formula & symmetry & case & method & remark & result \\
\hline
CoNiCu3Al5 & P4mm & - & PBEsol+DMFT & - & largest lasting moment of a d shell in the paramagnet 0.316 μB; largest instantaneous moment of a d shell 1.321 μB \\
RbSmC2O6 & C2/c & - & hybrid DFT (HSE06) & doubtful & theoretical band gap 3.79 eV \\
HfSnS2 & R-3m & neutral Hf vacancy (VHf), simulation box of 36 atoms & DFT (r2SCAN) & - & density of states within about 0.4 eV of the Fermi level 0.324 states/eV per atom \\
Cs2PbBr4 & C2/m & - & r²SCAN+D3(BJ) & doubtful: it includes the strain energy of another functional's geometry & formation energy -1.81 eV/atom \\
ZrNbSn & I4/mmm & - & DFT (r2SCAN) & - & lattice constant a 4.049 Å; lattice constant c 15.56 Å \\
Cu2La2O2SSe & P4mm & - & DFT (r2SCAN) & - & mean electron effective mass 0.60 m_e \\
LaPdAg2In4 & R-3m & - & DFT (r2SCAN) & - & lattice constant a 4.671 Å; lattice constant c 28.59 Å; density 8.487 g/cm³; mean distance to the nearest neighbour 2.882 Å; shortest distance between two atoms 2.790 Å \\
Bi3InO6 & R-3 & - & evGW0@r²SCAN & - & theoretical widest gap near the Fermi level 3.335 eV; theoretical gap between filled and empty levels 3.335 eV \\
tetragonal perovskite SrHfO3 & - & substitutional Zr on the Sr site (ZrSr), 1-in-8 replacement & MACE-MPA-0 (machine-learned potential) & - & substitution energy 2.95 eV \\
Y4Bi3 & I-43d & neutral Bi-on-Y antisite, 28-atom cell & TM & - & density of states within about 0.4 eV of the Fermi level 0.842 states/eV per atom \\
Ti2Ni3Si4(110) slab & Cmce & 4.7 Å thin film & r²SCAN+rVV10 & - & surface energy 2.22 J/m2 \\
MgLaSi2(110) slab & I4_1/amd & 4.5 Å thin film & hybrid DFT (HSE06) & - & work function 3.49 eV \\
MnCoPd6 & P4/mmm & neutral O interstitial (O_i), simulation box of 32 atoms & DFT (PBEsol) & - & density of states within about 0.4 eV of the Fermi level 1.133 states/eV per atom; spin polarisation near the Fermi level -33.55 %; largest spin moment on one atom 3.855 μB \\
Sr4HgSn2 & R-3m & Bi substituting for Sn, 1 in 8 & HSE12s & doubtful & net spin moment of the cell 1 μB \\
Na5AsO4Te & P4/nmm & - & DFT (PBEsol) & - & formation energy -1.48 eV/atom \\
In3NP2 & I-4m2 & substitutional S on the P site (SP), 1-in-10 replacement & DFT (r2SCAN) & - & substitution energy -0.62 eV \\